{"compound": "Hf3TiMn3Ir", "space_group": "Pmmm, #47", "method": "DFT (PBEsol)", "bulk modulus [GPa]": 189}
{"compound": "rosiaite-type manganese(II) antimonate", "system": "(11-20) slab, 7.8 Å slab", "method": "HSE12s", "electron affinity [eV]": 5.68}
{"compound": "YAgTe2", "space_group": "P-3m1, #164", "method": "r2SCAN meta-GGA", "hole mass (harmonic mean over directions) [m_e]": 0.255}
{"compound": "Dion–Jacobson CsBiNb2O7", "system": "substitutional F impurity at the O site (site 4 of 4), 1-in-28 replacement", "method": "r2SCAN meta-GGA", "remark": "doubtful: the moment doesn't fit the electron count, so bands are partly filled on this k-mesh", "net spin moment of the cell [μB]": 0.556, "largest spin moment on one atom [μB]": 0.058}
{"compound": "MgSc3In2", "space_group": "P4/mmm, #123", "system": "(110) slab, 10.0 Å slab", "method": "SCAN+rVV10", "work function [eV]": 4.20}
{"compound": "Sn3SbBi3", "space_group": "P-1, #2", "method": "DFT-LDA", "density of states within about 0.4 eV of the Fermi level [states/eV per atom]": 0.536}
{"compound": "YPdAuIn", "space_group": "F-43m, #216", "system": "(110) slab, 7.2 Å slab", "method": "HSE06 hybrid DFT", "work function [eV]": 3.76}
{"compound": "KCu2NbSe4", "space_group": "Pm, #6", "system": "substitutional As impurity at the Se site (next to 1 Cu and 1 Nb), 1-in-16 replacement", "method": "DFT (PBEsol)", "remark": "doubtful", "net spin moment of the cell [μB]": 0.250, "largest spin moment on one atom [μB]": 0.066}
{"compound": "Mg2HgZn3Te6", "space_group": "P3m1, #156", "system": "neutral Zn antisite on the Mg site (site 2 of 2), calculated in a cell of 36 atoms", "method": "DFT (PBEsol)", "theoretical widest gap near the Fermi level [eV]": 0.491, "theoretical gap between filled and empty levels [eV]": 0.491}
{"compound": "MgLaAu2Zn2", "space_group": "P-3m1, #164", "system": "(11-20) slab, 4.5 Å slab", "method": "r2SCAN meta-GGA", "work function [eV]": 3.97}
{"compound": "Y2SnTe4", "space_group": "C2/m, #12", "system": "(001) slab, 20.3 Å slab", "method": "r2SCAN meta-GGA", "mean distance to the nearest neighbour [Å]": 2.977, "distance between the film's outermost nuclei [Å]": 20.05, "shortest distance between two atoms [Å]": 2.854}
{"compound": "D019 trinickel aluminide", "method": "DFT-LDA", "energy of formation [eV/atom]": -0.46, "experiment": "Ni3Al (L1_2, Pm-3m): formation enthalpy -36.6 kcal/mol"}
{"compound": "Cs3K2AuAs2", "space_group": "R-3m, #166", "system": "(11-20) slab, 8.9 Å slab", "method": "HSE06 hybrid DFT", "ionization energy [eV]": 2.40}
{"compound": "RhCo", "space_group": "I41/amd, #141", "method": "EV93", "density of states within about 0.2 eV of the Fermi level [states/eV per atom]": 1.560, "mean Fermi velocity [10⁵ m/s]": 2.459, "spin polarisation near the Fermi level [%]": -15.81, "largest spin moment on one atom [μB]": 1.979}
{"compound": "Sc2MoGa5", "space_group": "I4mm, #107", "system": "(100) slab, 15.3 Å slab", "method": "HSE06 hybrid DFT", "theoretical band gap [eV]": 0.00}
{"compound": "Sr2Pd4As3", "space_group": "I-4m2", "method": "r²SCAN-L", "density of states within about 0.4 eV of the Fermi level [states/eV per atom]": 0.422}